Within r2SCAN ΔSCF on r2SCAN+rVV10 geometries, a C atom (in C6H17HfN2O; bonded to 3 H and N; C-N 1.45 Å) of the adsorbed product of the step O-Hf(NEtMe)3* + H2O → O-Hf(NEtMe)2(OH)* + HNEtMe (earlier: Hf(NEtMe)4 binds at O-H and loses NEtMe as HNEtMe) on a-InGaZnO4 functionalized with OH at 6.9 groups/nm² (adsorbed at a surface density of 0.86 × 10¹⁴ per cm²) (remark: not checked against measurements; one small patch, and a learned potential made the glass; the surface is metastable, as it has a lower form; the product may have lower forms) is found to have a C 1s CLS referenced to C bonded to 3 H and N in free Hf(NMeEt)4, average of 4 like atoms of -0.99 eV, a ΔBE_initial(C 1s) vs. C bonded to 3 H and N in gas-phase Hf(NEtMe)4, 4-atom mean of -0.39 eV and a ΔBE_final(C 1s) vs. gas-phase TEMAHf, C with 3 H and N neighbours, mean over 4 such atoms of -0.60 eV.
Within RPBE ΔSCF on r2SCAN+rVV10 geometries, a C atom (bonded to O and Mo, and to Pd of the surface; one of 2 alike) of intact adsorbed Mo(CO)6 on clean (111) surface of palladium (adsorbed at a surface density of 0.95 × 10¹⁴ per cm²) (remark: not checked against measurements; at best metastable, as a reacted form is lower) is found to have a C 1s core-level shift (work function of the adsorbate-free surface added) with respect to C bound to O and Mo in gaseous molybdenum hexacarbonyl of -2.38 eV.
A C atom (bonded to 3 H and N; one of 2 alike) of intact adsorbed SiMe3(NMe2) on hydroxylated (0001) slab of wurtzite ZnO (bridging OH: 5.6 nm⁻²) (adsorbed at a surface density of 0.92 × 10¹⁴ per cm²) was studied in r2SCAN ΔSCF on r2SCAN+rVV10 geometries (remark: not checked against measurements; the slab has an unscreened polarization field; a bond of the surface opens), where its shift in carbon 1s binding energy from its value for C bonded to 3 H and one N in N,N-dimethyltrimethylsilylamine vapour equals -1.84 eV, its C 1s BE shift (initial-state only, vs. C bound to 3 H and N in TMSDMA gas) equals -0.43 eV and its C 1s final-state shift relative to C bonded to 3 H and N in gas-phase DMATMS equals -1.41 eV.
Within r2SCAN ΔSCF on r2SCAN+rVV10 geometries, a C atom (bonded to 2 H and 2 C) of intact adsorbed Si(nPr)Cl3 on hydroxyl-covered anatase TiO2(001) with a terminal OH density of 4.7 × 10¹⁴ cm⁻² (adsorbed at a surface density of 0.78 × 10¹⁴ per cm²) (remark: not checked against measurements; the real surface's full reconstruction is left out) is found to have a core-level C 1s binding-energy shift (relative to C bonded to 2 H and 2 C in gaseous Si(nPr)Cl3) of -1.11 eV, an initial-state part of the C 1s shift (relative to C bonded to 2 H and 2 C in gaseous Si(nPr)Cl3) of -0.01 eV and a final-state (screening) part of the C 1s shift (relative to C bonded to 2 H and 2 C in gaseous Si(nPr)Cl3) of -1.10 eV.
A C atom (in a molecule with no bond to the surface; bonded to 3 H and Si; one of 2 alike) of intact adsorbed SiMe2(OMe)2 on silanol-terminated SiO2 (α-cristobalite, (101) face) with 4.9 single ≡Si–OH sites per nm² (adsorbed at a surface density of 0.61 × 10¹⁴ per cm²) was studied in HSE06 ΔSCF on r2SCAN+rVV10 geometries (remark: not checked against measurements), where its core-level C 1s binding-energy shift (relative to C bonded to 3 H and Si in gaseous SiMe2(OMe)2) equals 0.15 eV.
Within r2SCAN ΔSCF on r2SCAN+rVV10 geometries, a C atom (bonded to 3 H and C; one of 3 alike) of intact adsorbed GaEt3 on pristine AlN (10-10) facet (adsorbed at a surface density of 1.08 × 10¹⁴ per cm²) (remark: not checked against measurements; at best metastable, as a reacted form is lower) is found to have a C 1s core-level shift (CLS) referenced to the C atom with 3 H and one C as neighbors in an isolated GaEt3 molecule of -0.17 eV, an initial-state part of the C 1s shift (relative to C bonded to 3 H and C in gaseous GaEt3) of 1.32 eV and a core-hole screening (final-state) term of the C 1s binding energy shift w.r.t. C with 3 H and one C neighbors in gas-phase TEGa of -1.49 eV.
Within HSE06 ΔSCF on r2SCAN+rVV10 geometries, a C atom (bonded to 3 H and C; one of 2 alike) of intact adsorbed acetylacetone (enol) on pristine GaN (10-10) facet (adsorbed at a surface density of 1.01 × 10¹⁴ per cm²) (remark: not checked against measurements; at best metastable, as a reacted form is lower) is found to have a C 1s BE shift relative to the free Hacac molecule (C bonded to 3 H and C), 2-atom average of -1.54 eV.
Within HSE06 ΔSCF on r2SCAN+rVV10 geometries, a C atom (bonded to H and 2 C; one of 3 alike) of intact adsorbed pyridine on α-Al2O3(0001) after hydroxylation, with 5.1 OH/nm² in terminal and 5.1 OH/nm² in bridging positions (adsorbed at a surface density of 0.73 × 10¹⁴ per cm²) (remark: not checked against measurements; a bond of the surface opens) is found to have a ΔBE(C 1s) relative to C bonded to H and 2 C in gas-phase pyridine, 3-atom average of 0.64 eV.
Within HSE06 ΔSCF on r2SCAN geometries, silicon-site aluminum adjacent to silicon-site vanadium in 4H-SiC (4H polytype, charge 0, on the Si site with 4 C at 1.89 to 1.90 Å and the Si site with 4 C at 1.88 to 1.89 Å, atom: C with 1 V at 1.88 Å, 2 Si at 1.88 Å and 1 Al at 2.03 Å, 1.9 Å from the defect) (remark: such values missed their lab check) is found to have a C 1s XPS chemical shift vs. the equivalent site in the defect-free crystal of -0.28 eV and a C 1s XPS chemical shift vs. the mean of all carbon sites in the defect-free crystal of -0.26 eV.
A C atom (bonded to H, 2 C and Pt) of intact adsorbed Pt(MeCp)Me3 on Ru(0001)-(2×2) with 0.25 ML of O in hcp sites (adsorbed at a surface density of 0.99 × 10¹⁴ per cm²) was studied in PBEsol ΔSCF on r2SCAN+rVV10 geometries (remark: not checked against measurements; partly dissociated, with a bond stretched by over 18%), where its core-level C 1s binding-energy shift (relative to C bonded to H, 2 C and Pt in gaseous Pt(MeCp)Me3, 1.41, 1.43 and 2.33 Å from its heavy neighbours, after adding the adsorbate-free surface's work function) equals -1.32 eV.
Within PBEsol ΔSCF on r2SCAN+rVV10 geometries, a C atom (in CH3; bonded to 3 H, and to Ge of the surface; one of 2 alike) of the adsorbed product of the step InMe2* → InMe* + Me* (earlier: InMe3 dissociates at its bond to Me) on unpassivated germanium (100) in the p(2×2) tilted-dimer structure (adsorbed at a surface density of 0.78 × 10¹⁴ per cm²) (remark: not checked against measurements; the product may have lower forms) is found to have a ΔBE(C 1s) vs. C bonded to 3 H and In in InMe3(g) of -0.84 eV.
A C atom (bonded to H and 2 C, and to Ta of the surface; C-C 1.44 to 1.52 Å, C-surface Ta 2.37 Å; one of 4 alike) of intact adsorbed aniline on clean c-TaN(100) with a distorted structure (adsorbed at a surface density of 0.65 × 10¹⁴ per cm²) was studied in RPBE ΔSCF on r2SCAN+rVV10 geometries (remark: not checked against measurements; the thin slab distorts; the surface is metastable, as it has a lower form; the slab is probably too thin, so it may be 0.4 eV off), where its core-level C 1s binding-energy shift (relative to C bonded to H and 2 C in gaseous aniline, a mean over 4 such atoms, after adding the adsorbate-free surface's work function) equals -2.32 eV.